Simulation summary

Task: estimate the r2SCAN on r2SCAN+rVV10 geometries result for reacted HCHO (turned into CH3O2 (with OH from the slab, on Si)) on SiO2(0001) (α-quartz, 9.7 geminal silanols/nm²) (θ = 0.70 nm⁻²) (remark: other products may be lower).
Answer: shift of the vacuum level by the adsorbate (relative to the adsorbate-free surface) -0.15 eV